Computed values

Sc₄Ru₂NiGa (R3̄m, rhombohedral), neutral gallium vacancy (VGa), calculated in a cell of 32 atoms
functional: WC
density of states within about 0.4 eV of the Fermi energy: 0.558 states/eV per atom

YIrSi (Pnma), (010) surface, 8.4 Å film
functional: r2SCAN meta-GGA
surface energy γ: 1.77 J/m2

WRu₂Zn (Fm3̄m, cubic), (110) surface, slab thickness = 6.4 Å
functional: r2SCAN meta-GGA
mean nearest-neighbour distance: 2.558 angstrom
extent of the slab's atomic coordinates along the surface normal: 5.055 angstrom
minimum interatomic distance: 2.520 angstrom

RhZnSb (F4̄3m, cubic), neutral antimony vacancy (VSb), calculated in a cell of 24 atoms
functional: rMS-RPBEl
density of states within about 0.4 eV of the Fermi energy: 0.520 states/eV per atom

Ca₂LaNbO₆ (Pc, monoclinic), molybdenum replacing niobium (MoNb), 1 out of 4
functional: r²SCANh
computed largest energy gap near the Fermi level: 2.301 eV
computed HOMO-LUMO energy gap ΔE_HL: 1.541 eV
net spin magnetization integrated over the cell: 1 μ_B
largest on-site spin moment: 0.590 μ_B

PdNb2S4Se2 (C2/m), Au substituting for Pd, 1 in 5
functional: PET-OMat-S (machine-learned potential)
remark: doubtful: it includes the strain energy of another functional's geometry
ΔE_sub: 0.92 eV

Na2AgPbCl6 (R3), neutral Cl vacancy (site 2 of 2), 30-atom cell, from the pure elements
functional: BEEF-vdW
remark: doubtful: it includes the strain energy of another functional's geometry
formation energy: 0.59 eV

In₃Se (R3̄m, rhombohedral), (101̄0) surface, slab thickness = 6.8 Å
functional: r²SCAN+D3(BJ)
remark: doubtful: it includes the strain energy of another functional's geometry
surface energy γ: 0.45 J/m2